formula, case, method, result
product complex of the gas-phase reaction Ru(EtCp)(dmpd) + Si(NH2)4 → Ru(dmpd)(NH2) + Si(NH2)3(cyclo[C(CH2CH3)CHCHCHCH]), "singlet; second reactant: a molecular model of an amino group; surface modeled: silicon nitride; dmpd: 2,4-dimethylpentadienyl", ωB97X-D3(BJ), silicon–carbon distance for the bond that the reaction forms 2.04 Å; Mayer bond order (MBO) of the Si–C bond created during the reaction 0.75
transition state of the gas-phase reaction Ru(C2H5)Cp(CO)2 + SiH(OSiH3)3 → RuH(C2H5)(CO)2 + Si(OSiH3)3(cyclo[CHCHCHCHCH]), singlet path; second reactant: a molecular model of a hydride; surface modeled: silica, ωB97X-D3(BJ), Si-C distance (forming bond) 1.93 Å; forming-bond Si-C Mayer BO 0.89
intermediate in the aqueous cleavage of the Si-C bond of Si(CH3)(OH)2-CH3 (a cluster model of a low-k organosilicate) by HF, "3 further explicit waters, etchant at 1 mol/L, dissociative path; at this point: with the bond broken and nothing in its place", B3LYP-D4/C-PCM, Si–C(leaving group) distance 3.222 Å
reactant complex of the gas-phase reaction HfCpCl3 + Si(OH)3(Si(OH)3) → Hf(Si(OH)3)Cl3 + Si(OH)3(cyclo[CHCHCHCHCH]), "singlet; second reactant: a molecular model of an oxygen vacancy, which is an Si-Si bond; surface modeled: silica", ωB97X-D3(BJ), silicon–carbon distance for the bond that the reaction forms 4.43 Å; Mayer bond order (MBO) of the Si–C bond created during the reaction 0.00